We ran r2SCAN on tetragonal MgGa2Te4 (space group #82) and found that its B0 is 30 GPa.
When tetragonal Cu2InGaS4 (space group #121) is calculated with PET-OMat-S (machine-learned potential), the B0 is 70 GPa.
When orthorhombic BaYAuTe3 (space group #63) is calculated with MACE-MPA-0 (machine-learned potential), the B0 is 35 GPa.
When tetragonal ordered LiBr0.2I0.8 (space group #139) is calculated with PET-MAD-S 1.6 (machine-learned potential), the B0 is 21 GPa.
When MoSn2 (space group I4/mcm) is calculated with PET-OMAD-S (machine-learned potential), the B0 is 125 GPa.
We ran PBEsol on hexagonal Ti6ZnSi (space group #187) and found that its B0 is 132 GPa.
When rhombohedral Be3Zn2S5 (space group #160) is calculated with PET-OMat-S (machine-learned potential), the B0 is 81 GPa.
We ran r2SCAN on CaLaPTe (space group R3m) and found that its B0 is 54 GPa.
We ran MACE-MPA-0 (machine-learned potential) on TiW2Al2 (space group P4/mbm) and found that its B0 is 259 GPa.
When VTaP2 (space group P-3m1) is calculated with PBEsol, the B0 is 199 GPa.
When rhombohedral CaAg4Sb2 (space group #166) is calculated with PBEsol, the B0 is 65 GPa.
When BaSrCu2S2F2 (space group P4mm) is calculated with PET-MAD-S 1.6 (machine-learned potential), the B0 is 68 GPa.
We ran PET-OMAD-S+D3(BJ) (machine-learned potential) on orthorhombic BeCd2HgSe4 (space group #25) and found that its B0 is 59 GPa.
When hexagonal HfTiBS (space group #186) is calculated with MACE-MPA-0 (machine-learned potential), the B0 is 147 GPa.
When orthorhombic ScCoIr2B2 (space group #66) is calculated with PET-OMat-S (machine-learned potential), the B0 is 243 GPa.
When hexagonal SrPd2In (space group #194) is calculated with HSEsol, the B0 is 53 GPa.
When monoclinic Cu3AuAg (space group #15) is calculated with EAM (force field), the B0 is 120 GPa.
When tetragonal IrIn2 (space group #140) is calculated with HSE06, the B0 is 81 GPa.
We ran MACE-MPA-0 (machine-learned potential) on orthorhombic NbIrAgPt (space group #47) and found that its B0 is 225 GPa.
When tetragonal NbMo4Pt2Ru (space group #115) is calculated with MACE-MPA-0 (machine-learned potential), the B0 is 245 GPa.
We ran rigid-ion Morse (force field) on tetragonal Li2CaTiO4 (space group #121) and found that its B0 is 92 GPa.
When trigonal Tl3ClBr2 (space group #164) is calculated with PBEsol, the B0 is 22 GPa.
We ran PBEsol on orthorhombic Hf2N2Se (space group #71) and found that its B0 is 137 GPa.
We ran PBEsol on tetragonal ordered Mg0.8Zn0.2Se (space group #119) and found that its B0 is 51 GPa.